compound  case  theory  remark  energy of the heaped or upright form less the flat-lying form [eV]
a 4-atom Ti cluster on bare TiN(111), ending in Ti  unreacted with the surface  RPBE  the same calculation in r2SCAN+rVV10 missed its lab check; the slab's magnetism may be an artefact  1.87
W_4 on unpassivated Si(100) p(2×2) (buckled-dimer reconstruction)  unreacted with the surface  r2SCAN+rVV10  this method missed its lab check; an atom lies within the surface; a much lower form may have been missed; rests on an intact structure that is metastable against reacting with the surface; the flat form isn't level  1.09
Zn2 cluster on Ru(0001)  unreacted with the surface  RPBE  the same calculation in r2SCAN+rVV10 missed its lab check  0.86
Ir2 cluster adsorbed on monolayer WSe₂  unreacted with the surface  GGA-PBEsol  the same calculation in r2SCAN+rVV10 missed its lab check; rests on an intact structure that is metastable against reacting with the surface; its magnetic state differs between methods; the flat form isn't level  -0.09
4-atom gold nucleus on the clean α-Al₂O₃(0001) surface  unreacted with the surface  HSE06+D3(BJ)//r2SCAN+rVV10  the same calculation in r2SCAN+rVV10 missed its lab check; the flat form isn't level  0.33
W_4 supported on α-cristobalite SiO₂(101) at a surface NH₂ coverage of 4.9 nm⁻²  unreacted with the surface  rev-vdW-DF2  the same calculation in r2SCAN+rVV10 missed its lab check; may include a change of the surface itself; rests on an intact structure that is metastable against reacting with the surface; the surface is metastable, as it has a lower form; the flat form isn't level  0.32
a 6-atom W cluster on monolayer MoS2  unreacted with the surface  rev-vdW-DF2  the same calculation in r2SCAN+rVV10 missed its lab check; rests on an intact structure that is metastable against reacting with the surface  -3.02
a 3-atom Au cluster on bare cubic TaN(100), distorted  unreacted with the surface  RPBE  the same calculation in r2SCAN+rVV10 missed its lab check; a soft, vacancy-free slab, unlike the real crystal  0.57